Simulation summary

We ran r2SCAN+rVV10 on a surface O atom (bonded to 3 Cu, and to Si of the adsorbate; 0.1 Å above the adsorbate-free surface's top heavy atom) beside reacted SiCl4 (split into Cl3Si (on Cu and O) and Cl (on Cu)) on bare Cu2O(111) (coverage 0.81 per nm²) (remark: another termination may be more stable; the surface is metastable, as it has a lower form; includes a rearrangement of the slab; other products may be lower) and found that its shortest bond length O-Cu is 1.95 Å, its longest bond length O-Cu is 2.05 Å and its bond length O-Si (to the adsorbate) is 1.61 Å.

We ran PBEsol on HSE06 geometries on the Vac$_\text{Al}$-N$_\text{O}$ complex in theta-Al$_{2}$O$_{3}$ (charge 0, spin 1, on the Al site with 4 O at a mean 1.77 Å and the O site with 3 Al at a mean 1.83 Å, about Cs symmetry) (remark: such values missed their lab check; not corrected for spin contamination) and found that its zero-field splitting D (spin-spin part only) is 34139 MHz and its size of the zero-field splitting E (spin-spin part only) is 208 MHz.

We ran PBE0-D3(BJ)//ωB97X-D3(BJ) on the gas-phase dissociative ionization e⁻ + HfCp(NMe2) → HfCp + NMe2⁺ (rearranged) + 2 e⁻ (remark: not checked against measurements) and found that its thermochemical threshold energy at 0 K is 9.66 eV.

When an O vacancy (charge 0; 1.0 Å into the amorphous Al2O3 from the interface; nearest its centre are Al at 1.4 Å, Al at 1.7 Å and Al at 1.9 Å) in a stack of a-Al$_{2}$O$_{3}$ on ($\bar{2}$01)-oriented β-Ga$_{2}$O$_{3}$ is calculated with PBEsol on HSE06 geometries (remark: atoms' shifts narrowly missed their lab check; one small model of the interface; the glass has partly ordered), the initial-state Al 2p binding-energy shift caused by the defect (one atom 1.4 Å from the defect's centre) is 0.06 eV, the initial-state Al 2p binding-energy shift caused by the defect (one atom 1.7 Å from the defect's centre) is 0.14 eV, the initial-state Al 2p binding-energy shift caused by the defect (one atom 1.9 Å from the defect's centre) is 0.34 eV, the initial-state O 1s binding-energy shift caused by the defect (one atom 2.5 Å from the defect's centre, the lower in value of 2 sorts there) is 0.04 eV, the initial-state O 1s binding-energy shift caused by the defect (one atom 2.5 Å from the defect's centre, the higher in value of 2 sorts there) is 0.33 eV and the initial-state O 1s binding-energy shift caused by the defect (one atom 2.6 Å from the defect's centre, the lower in value of 2 sorts there) is 0.10 eV.

We ran CCSD(T)//ωB97X-D3(BJ) on the protonolysis reaction TaBr$_{4}$Cl(g) + HCl(g) → TaBr$_{3}$Cl$_{2}$(g) + HBr(g) (remark: the same calculation in ωB97M-V missed its lab check on activation energies; its basis overbinds saddles with such heavy atoms, so the barrier is probably too low) and found that its activation enthalpy at 298 K (from separated reactants, singlet path) is 13.8 kJ/mol.

When the breaking of the silicon-silicon bond in SiH(SiH$_{3}$)$_{2}$-SiH$_{3}$ (a molecular model of silicon) by the OH⁻ ion in water (extra explicit waters: 3, etchant: 1 M, mechanism: associative) is calculated with LC-ωPBE-D3(BJ)/SMD//B3LYP-D4 (remark: this method missed its lab check), the Gibbs energy of the product complex relative to the separated reactants (25 °C) is -36.2 kJ/mol.

We ran PBEsol on the band of the Mo-O stretch of O bonded to Ge and Mo (one mode per cell) at the reacting site after the step MoO2Cl* → MoO2* + Cl* (earlier: MoO2Cl2 dissociates at its bond to Cl) on pristine Ge(100) in the p(2×2) asymmetric-dimer structure (1.3 nm² surface cell) (remark: the product may have lower forms) and found that its harmonic wavenumber is 650 cm-1.

We ran PBE0-D3(BJ) on r2SCAN+rVV10 geometries on the reaction Si-H + NH3 → Si-NH2 + H2 of one molecule with one Si-H bond in hydrogenated amorphous silicon (a-Si:H) containing 10% hydrogen (H$_{12}$Si$_{108}$ supercell) (single 1.5 Å Si–H bond, a low-TS choice, attacked Si with r(Si–H) = 1.50 Å and r(Si–Si) = 2.35, 2.36, 2.38 Å, leaving H linked to 1 Si) (remark: the same calculation in r2SCAN+rVV10 missed its lab check on reaction energies; a learned potential made the glass; some cells of the glass have a lower form) and found that its reaction energy (from the free gas and the empty glass, with the by-product removed to the gas, negative if favourable) is -0.35 eV.

We ran DLPNO-CCSD(T)/CBS//B3LYP-D4 plus ωB97M-V/SMD solvation on the aqueous cleavage of the Si-N bond of SiF3-NHSiH3 (a cluster model of silicon nitride) by acid hydrolysis with H3O⁺ (1 further explicit water, etchant at 1 mol/L, associative path) (remark: this method missed its lab check; the change with temperature is unreliable; with so few waters the barrier may be far off; ωB97M-V's Si-N barriers are far below those from measured etch rates) and found that its log10 of the Eyring rate per bond in s⁻¹ (80 °C, 1 mol/L of etchant) is 4.2 and its log10 of the Eyring rate per bond in s⁻¹ (160 °C, 1 mol/L of etchant) is 4.7.

When the removal of one surface atom as SiCl(g) on bare 2×2-reconstructed Si(111) containing adatoms and rest atoms, following chlorine adsorption to 2.6 × 10¹⁴ cm⁻² (1.53 nm² supercell) is calculated with RPBE//r2SCAN+rVV10 (remark: not checked against measurements; a rebuilt layer, which a real surface needn't reach; an upper bound), the removal energy (at the easiest site found, with any ligands taken from the surface) is 4.20 eV.

When Ti(NMe2)4 adsorbed on bare Si0.5Ge0.5(100), with buckled dimers (p(2×2)) (molecularly adsorbed at 0.82 per nm²) is calculated with r2SCAN+rVV10 (remark: partly dissociated, with a bond stretched by over 18%; one random arrangement of the alloy), the net Bader charge on the adsorbate is -0.45 e and the vacuum level shift on adsorption is -1.53 eV.

When a free-standing 2.93 nm thick (100) film of HfN (Fm-3m) (13 atomic layers, 300 K, current along [001]) is calculated with RPBE on rescaled r2SCAN geometries (remark: not checked against measurements), the ballistic conductance per width (Fermi level shifted by -0.2 eV) is 33.3 G₀/nm, the ballistic conductance per width (Fermi level shifted by -0.1 eV) is 33.9 G₀/nm, the ballistic conductance per width (Fermi level shifted by +0.1 eV) is 35.2 G₀/nm and the ballistic conductance per width (Fermi level shifted by +0.2 eV) is 36.4 G₀/nm.

We ran TASK on Pt3Ge2 (Cmcm) (remark: not checked against measurements; the lattice has imaginary phonons at 295 K in one or more functionals) and found that its ballistic conductance per area (across the (001) plane) is 0.518 ×10¹⁵ S/m², its ballistic conductance per area (across the (100) plane) is 0.731 ×10¹⁵ S/m², its ballistic conductance per area (across the (010) plane) is 0.499 ×10¹⁵ S/m², its ballistic conductance per area (across the (110) plane) is 0.712 ×10¹⁵ S/m², its ballistic conductance per area (across the (101) plane) is 0.686 ×10¹⁵ S/m² and its ballistic conductance per area (across the (011) plane) is 0.513 ×10¹⁵ S/m².

We ran PBE0-D3(BJ)/SMD//B3LYP-D4 on the aqueous cleavage of the Sn-O bond of Sn(OH)2F-OSn(OH)3 (a cluster model of SnO2) by HF (3 further explicit waters, etchant at 1 mol/L, a path on which the metal first binds the new group) (remark: this method missed its lab check; the metal has fewer neighbors than in many solids, so may react far more easily than its film; the metal may hold too few waters; ωB97M-V's barriers on metals are below measured ones; forms with a further bridge, which can be much lower, were left out) and found that its Gibbs energy barrier at 25 °C (largest rise from the reactants or any minimum reached first) is 51.0 kJ/mol.

When the gas-phase dissociative electron attachment e⁻ + ScCl3(SMe2) → ScCl2(SMe2)⁻ (as loosely held pieces) + Cl is calculated with r2SCAN-D4//ωB97X-D3(BJ) (remark: not checked against measurements; another form is lower in this method), the thermochemical threshold energy at 0 K is 4.96 eV.

We ran r²SCAN on an H atom (neighbours Ga at 1.67 Å (which has 4 O), In at 2.05 Å (5 O); nearest O at 2.52 and 2.63 Å) at an O vacancy holding one H (charge +1; as H on metal; the missing O was bonded to 1 In, 1 Ga and 1 Zn; nearest metals Ga at 1.7 Å, In at 2.0 Å, Zn at 3.2 Å, Ga at 3.2 Å and In at 3.7 Å) in a-InGaZnO (In:Ga:Zn = 3:2:1) (remark: such values missed their lab check, which had only other elements; a learned potential made the glass; includes a lasting rearrangement of the glass) and found that its quadrupole coupling C_Q of ²H is 0.054 MHz and its field-gradient asymmetry η is 0.41.

We ran r²SCAN on the point defect Na$_\text{Ga}$ in hexagonal GaN (charge -1, Cs but nearly C3v symmetry, local vibrational mode: the 5th highest of 8, in a phonon gap) and found that its share of the mode's kinetic energy (on an N 2.19 Å from the defect's Na, the higher in share of 2 such) is 0.40, its share of the mode's kinetic energy (on an N 2.19 Å from the defect's Na, the lower in share of 2 such) is 0.26 and its share of the mode's kinetic energy (on the defect's Na) is 0.19.

When interstitial H near the interface of pseudomorphic Si on Si0.75Ge0.25(001) (2.7 Å into the Si0.75Ge0.25 from interface 1, bonded to 2 Si at charge +1, bonded to 1 Si at charge -1) is calculated with r²SCAN (remark: one site in one model; shallow levels aren't counted), the stable charge with the Fermi level at the VBM of Si0.75Ge0.25 is 1 e and the stable charge with the Fermi level at the CBM of Si0.75Ge0.25 is -1 e.

We ran r2SCAN+rVV10//rev-vdW-DF2 on the reaction Mo(CH2CHCH2)Cp(CO)2* → Mo(cyclo[CCHCHCHCH])(CH2CHCH2)(CO)2* + H* on Mo(321) precovered with 1.8 (Cp) per nm² (supercell area of 1.67 nm²) (remark: the same calculation in rev-vdW-DF2 missed its lab check on clean surfaces' barriers) and found that its energy of the transition state relative to the gas-phase reactant is -4.89 eV.

When C on N's site with added H near the interface of Si3N4 on the polar faces of GaN (6.0 Å into the GaN from interface 2, the N face, (000-1), of GaN against Si3N4) is calculated with HSE06 (remark: one site in one model), the net spin moment (charge state 0) is 0.00 μB.

We ran rev-vdW-DF2 on CH$_{3}$CH(CH$_{3}$)NCCH$_{3}$* → CH$_{3}$C(CH$_{3}$)NCCH$_{3}$* + H* on Al/Cu-terminated θ-CuAl$_{2}$(101) and found that its C-H distance in the transition state (breaking bond) is 1.72 Å, its magnitude of the transition state's imaginary frequency (rigid slab) is 910 cm-1, its net Bader charge on the adsorbate in the transition state is -1.42 e and its zero-point correction to the forward barrier is -0.23 eV.

We ran PBEsol on Pd diffusion along the (10$\bar{1}$2)[1$\bar{2}$10] symmetric tilt grain boundary in hcp Ru (remark: the same calculation in r2SCAN missed its lab check) and found that its activation energy including any defect formation (along [1-210]) is 4.12 eV, its activation energy including any defect formation (along [10-1-1]) is 4.48 eV, its activation energy in the easiest direction minus the bulk's is -1.17 eV and its activation energy in the easiest direction minus the bulk's, plus the segregation energy is -1.47 eV.

We ran rev-vdW-DF2 on CH3CH2OH adsorbed on Rh(111) precovered with 2.5 Me-amd per nm² (1.57 nm² cell, Me-amd: N,N'-dimethylacetamidinate) (remark: this method missed its lab check on clean surfaces) and found that its adsorption energy (negative if bound) is -0.82 eV.

We ran r2SCAN on HSE06 geometries on Mg on Hf's site next to interstitial Cu in monoclinic HfO2 (P21/c) (charge 0, spin 1/2, about C1 symmetry, nucleus: Cu with 4 O at 1.90 to 1.95 Å, 1 Mg at 2.46 Å and 1 Hf at 2.65 Å, part of the defect and with the most spin) (remark: transition-metal guests' couplings missed their lab check; much of the isotropic part may be the PAW potential's error; the orbital term is left out, and may be large) and found that its isotropic ⁶³Cu hyperfine coupling a is -330 MHz.

When an In atom (with a share of the trapped electrons; neighbours O at 2.21, 2.21, 2.24 and 2.50 Å; H at 2.03 Å; nearest metal Ga at 2.71 Å; 1.71 Å from the defect) at an O vacancy with one H 2.1 Å away (charge -1; as H on metal; the missing O was bonded to 1 In and 2 Ga; the metals nearest to the vacant site are Ga at 1.4 Å, In at 1.7 Å, Ga at 2.5 Å, Ga at 3.4 Å and Ga at 3.4 Å) in amorphous In-Ga mixed oxide with a molar In-to-Ga ratio of 1:1 is calculated with HSE06 on r2SCAN geometries (remark: such values missed their lab check, which had only other elements; a learned potential made the glass; the structure isn't a minimum in HSE06; metals trap two of the electrons, and in HSE06 such forms are almost never as stable as charge +1), the quadrupole coupling C_Q of ¹¹⁵In is -265 MHz and the field-gradient asymmetry η is 0.77.

When BaF$_{2}$ (Fm$\bar{3}$m) (cubic fluorite phase, [100] tensile loading, zero lateral and shear stresses) is calculated with r²SCAN (remark: past the first instability in r2SCAN), the transverse strain (perpendicular to the load and to [010], at 17.5% tensile strain) is -4.7 %, the transverse strain (perpendicular to the load and to [010], at 20% tensile strain) is -5.1 %, the transverse strain (perpendicular to the load and to [010], at 22.5% tensile strain) is -5.5 %, the transverse strain (perpendicular to the load and to [010], at 25% tensile strain) is -5.7 %, the transverse strain (perpendicular to the load and to [010], at 27.5% tensile strain) is -5.8 % and the transverse strain (perpendicular to the load and to [010], at 30% tensile strain) is -6.0 %.

When the point defect Br$_\text{F}$ in orthorhombic YF$_{3}$ (Pnma) (occupying the 4c position, with site-to-neighbor distances to 3 Y and 8 F averaging 2.63 Å) is calculated with DD-RSH-CAM, the distance from the Br atom to its nearest neighbour, F (charge +4) is 1.75 Å, the displacement of the Br atom from the lattice site (charge +4) is 1.27 Å, the distance from the Br atom to its nearest neighbour, F (charge +2) is 1.90 Å, the displacement of the Br atom from the lattice site (charge +2) is 0.68 Å, the distance from the Br atom to its nearest neighbour, F (charge +1) is 2.64 Å and the displacement of the Br atom from the lattice site (charge +1) is 0.23 Å.

We ran RPBE on AlP (F$\bar{4}$3m) (under uniaxial tension along [111], all other stress components relaxed) (remark: not checked against measurements) and found that its engineering tensile strain at the peak stress is 16.4 %.

We ran TASK on O_i near the interfaces of the HfO$_{2}$/SiO$_{2}$/Si(110) stack (1.6 Å into the amorphous HfO2 from interface 3, the second interface of SiO2 with HfO2, bonded to 2 Hf + 1 O at charge 0, bonded to 3 Hf at charge -2) (remark: one site in one model; one charge is only metastable; its depth differs with its charge; the same calculation in HSE06 missed its lab check) and found that its transition level above valence band of Si (0/-1) is -0.61 eV.

We ran HSE06 on r2SCAN geometries on an additional Y atom dissolved in a-SiC:H (42% H) (q = +1, cell-to-cell mean) (remark: not checked against measurements; the glass is a bond-switching model; a lower path may be missing) and found that its barrier to migrate 10 Å from its lowest site is 3.12 eV.

When the etch step (*O)Si(OH)3 + H2O(g) + H2O(g) → *OH + H2O(g) + Si(OH)4(g) (H2O breaking the last Si-O back bond, with a second H2O as the proton's relay; once the site has reacted with 2 H2O) on amorphous SiO$_{2}$ surface with 1.4 free OH/nm² (four-coordinate Si site, Si-O = 1.62/1.63/1.63/1.64 Å in the initial state, 1.64 Å bond dissociates, 1.45 nm² periodic cell) is calculated with transition-state theory on HSE06-D3(BJ)//r2SCAN+rVV10 with a ωB97M-V cluster correction (remark: r2SCAN+rVV10 missed its lab check on barriers; a higher saddle may lie on the way; one patch of a glass that a learned potential made; one site of one small amorphous model; the barrier may be largely the molecule's release from another site; the products lie above the transition state; the surface is metastable, as it has a lower form), the log10 of the rate constant of crossing the barrier in s⁻¹ (from the adsorbed state, 25 °C) is -25.5, the log10 of the rate constant of crossing the barrier in s⁻¹ (from the adsorbed state, 250 °C) is -8.9 and the log10 of the rate constant of crossing the barrier in s⁻¹ (from the adsorbed state, 600 °C) is -0.1.

We ran HSE06 on In on Hf's site near the interface of amorphous HfO2 on amorphous InGa3Zn2O8 (2.2 Å into the amorphous HfO2 from interface 2, at a site bonded to 6 O, Fermi level at the VBM of amorphous InGa3Zn2O8, against tetragonal In and hcp Hf) (remark: one site in one model; a hybrid's energy for a metal is a doubtful reference; not checked against measurements) and found that its formation energy (charge +1) is 6.36 eV, its formation energy (charge 0) is 7.74 eV and its formation energy (charge -1) is 8.68 eV.